First-principles data

We ran PBEsol + Boltzmann transport with electron-phonon scattering on CaAg (Cmcm) (b > c > a) (remark: the same calculation in r2SCAN missed its lab check) and found that its a-axis phonon-limited resistivity at 295 K is 14.2 μΩ-cm, its b-axis phonon-limited resistivity at 295 K is 12.8 μΩ-cm, its ρc(295 K), phonon-limited is 6.84 μΩ-cm, its resistivity due to phonon scattering at T = 295 K (1/σ_avg, with σ averaged over directions) is 10.2 μΩ-cm and its electron mean free path at 295 K, ρλ/ρph is 13.0 nm.
We ran r2SCAN + Boltzmann transport on CsCl-type PdIn (remark: this method missed its lab check) and found that its ρph(295 K) is 10.2 μΩ-cm, its ρph(373 K) is 13.0 μΩ-cm and its ρph(673 K) is 23.5 μΩ-cm.
We ran RPBE + Boltzmann transport on L10 PtZn (P4/mmm) (remark: the same calculation in r2SCAN missed its lab check) and found that its a-axis phonon-limited resistivity at 295 K is 4.19 μΩ-cm, its ρc(295 K), phonon-limited is 2.68 μΩ-cm and its direction-averaged phonon-limited resistivity at 295 K is 3.53 μΩ-cm.
We ran r2SCAN + Boltzmann transport on Heusler Pd2ScAl (Fm-3m) (remark: this method missed its lab check; the phonons aren't converged; the lattice has imaginary phonons at 295 K in one or more functionals) and found that its ρph(295 K) is 21.0 μΩ-cm, its ρph(373 K) is 26.5 μΩ-cm and its ρph(673 K) is 46.2 μΩ-cm.
We ran r2SCAN + Boltzmann transport on L12 PdCu3 (Pm-3m) (remark: this method missed its lab check) and found that its ρph(295 K) is 2.74 μΩ-cm, its ρph(373 K) is 3.50 μΩ-cm and its ρph(673 K) is 6.18 μΩ-cm.
We ran RPBE + Boltzmann transport with electron-phonon scattering on half-Heusler MgAuSn (remark: the same calculation in r2SCAN missed its lab check) and found that its ρph(295 K) is 9.31 μΩ-cm and its electron mean free path at 295 K, ρλ/ρph is 13.9 nm.
When fluorite-type platinum dialuminide is calculated with r2SCAN + Boltzmann transport with electron-phonon scattering (remark: this method missed its lab check), the ρph(295 K) is 6.75 μΩ-cm and the electron mean free path at 295 K, ρλ/ρph is 12.1 nm.
We ran r2SCAN + SOC + Boltzmann transport on Ti2PbC (P63/mmc) (remark: the same calculation in r2SCAN missed its lab check) and found that its a-axis phonon-limited resistivity at 295 K is 15.9 μΩ-cm, its ρc(295 K), phonon-limited is 102 μΩ-cm and its direction-averaged phonon-limited resistivity at 295 K is 22.1 μΩ-cm.
When AuCu3-type ScIn3 is calculated with PBEsol + Boltzmann transport with electron-phonon scattering (remark: the same calculation in r2SCAN missed its lab check), the ρph(295 K) is 14.3 μΩ-cm and the electron mean free path at 295 K, ρλ/ρph is 7.55 nm.
When NiCuSb2 (P-3m1) is calculated with RPBE + Boltzmann transport (remark: the same calculation in r2SCAN missed its lab check), the a-axis phonon-limited resistivity at 295 K is 9.23 μΩ-cm, the ρc(295 K), phonon-limited is 16.8 μΩ-cm and the direction-averaged phonon-limited resistivity at 295 K is 10.9 μΩ-cm.
When elemental silver is calculated with r2SCAN + SOC + Boltzmann transport, the ρph(295 K) is 1.75 μΩ-cm, the ρph(373 K) is 2.24 μΩ-cm and the ρph(673 K) is 4.08 μΩ-cm.
We ran PBEsol + Boltzmann transport on rock-salt zirconium mononitride (Fm-3m) (remark: the same calculation in r2SCAN missed its lab check) and found that its ρph(295 K) is 10.8 μΩ-cm, its ρph(373 K) is 14.7 μΩ-cm and its ρph(673 K) is 28.8 μΩ-cm.
We ran r2SCAN + SOC + Boltzmann transport on MnP-type PdSi (Pnma) (remark: the same calculation in r2SCAN missed its lab check) and found that its a-axis phonon-limited resistivity at 295 K is 12.3 μΩ-cm, its b-axis phonon-limited resistivity at 295 K is 17.6 μΩ-cm, its ρc(295 K), phonon-limited is 16.4 μΩ-cm and its direction-averaged phonon-limited resistivity at 295 K is 15.1 μΩ-cm.
We ran r2SCAN + SOC + Boltzmann transport on B2 PdCu (remark: the same calculation in r2SCAN missed its lab check) and found that its ρph(295 K) is 3.91 μΩ-cm, its ρph(373 K) is 4.75 μΩ-cm and its ρph(673 K) is 7.49 μΩ-cm.
When Rh2As (Fm-3m) is calculated with r2SCAN + Boltzmann transport with electron-phonon scattering (remark: this method missed its lab check), the ρph(295 K) is 4.44 μΩ-cm and the electron mean free path at 295 K, ρλ/ρph is 23.2 nm.
When ruthenium metal is calculated with RPBE + Boltzmann transport with electron-phonon scattering, the a-axis phonon-limited resistivity at 295 K is 7.65 μΩ-cm, the ρc(295 K), phonon-limited is 5.91 μΩ-cm, the resistivity due to phonon scattering at T = 295 K (1/σ_avg, with σ averaged over directions) is 6.96 μΩ-cm and the electron mean free path at 295 K, ρλ/ρph is 6.77 nm.
When L21 YAg2In is calculated with PBEsol + Boltzmann transport with electron-phonon scattering (remark: the same calculation in r2SCAN missed its lab check), the ρph(295 K) is 20.0 μΩ-cm and the electron mean free path at 295 K, ρλ/ρph is 7.76 nm.
When MgHg2 (I4/mmm) is calculated with r2SCAN + Boltzmann transport with electron-phonon scattering (remark: this method missed its lab check), the a-axis phonon-limited resistivity at 295 K is 13.8 μΩ-cm, the ρc(295 K), phonon-limited is 22.0 μΩ-cm, the resistivity due to phonon scattering at T = 295 K (1/σ_avg, with σ averaged over directions) is 15.7 μΩ-cm and the electron mean free path at 295 K, ρλ/ρph is 8.27 nm.
We ran RPBE + Boltzmann transport with electron-phonon scattering on tetragonal PdO (P42/mmc) (remark: the same calculation in r2SCAN missed its lab check; it has a gap, or nearly one, in some functional, so may be no metal) and found that its a-axis phonon-limited resistivity at 295 K is 21.1 μΩ-cm, its ρc(295 K), phonon-limited is 46.6 μΩ-cm, its resistivity due to phonon scattering at T = 295 K (1/σ_avg, with σ averaged over directions) is 25.8 μΩ-cm and its electron mean free path at 295 K, ρλ/ρph is 16.5 nm.
When epsilon-tantalum mononitride (P-62m) is calculated with r2SCAN + Boltzmann transport with electron-phonon scattering (remark: this method missed its lab check), the a-axis phonon-limited resistivity at 295 K is 11.1 μΩ-cm, the ρc(295 K), phonon-limited is 11.6 μΩ-cm, the resistivity due to phonon scattering at T = 295 K (1/σ_avg, with σ averaged over directions) is 11.3 μΩ-cm and the electron mean free path at 295 K, ρλ/ρph is 32.1 nm.
We ran RPBE + Boltzmann transport with electron-phonon scattering on SrCu2Ga (R-3m) (remark: the same calculation in r2SCAN missed its lab check) and found that its a-axis phonon-limited resistivity at 295 K is 11.7 μΩ-cm, its ρc(295 K), phonon-limited is 77.0 μΩ-cm, its resistivity due to phonon scattering at T = 295 K (1/σ_avg, with σ averaged over directions) is 16.3 μΩ-cm and its electron mean free path at 295 K, ρλ/ρph is 6.66 nm.
When B2 MgAu (Pm-3m) is calculated with RPBE + Boltzmann transport (remark: the same calculation in r2SCAN missed its lab check), the ρph(295 K) is 6.10 μΩ-cm, the ρph(373 K) is 7.76 μΩ-cm and the ρph(673 K) is 14.1 μΩ-cm.
When hexagonal molybdenum phosphide is calculated with r2SCAN + SOC + Boltzmann transport (remark: the same calculation in r2SCAN missed its lab check), the a-axis phonon-limited resistivity at 295 K is 12.3 μΩ-cm, the ρc(295 K), phonon-limited is 9.05 μΩ-cm and the direction-averaged phonon-limited resistivity at 295 K is 11.0 μΩ-cm.
When L12 Pd3Pb is calculated with RPBE + Boltzmann transport with electron-phonon scattering (remark: the same calculation in r2SCAN missed its lab check), the ρph(295 K) is 30.7 μΩ-cm and the electron mean free path at 295 K, ρλ/ρph is 21.8 nm.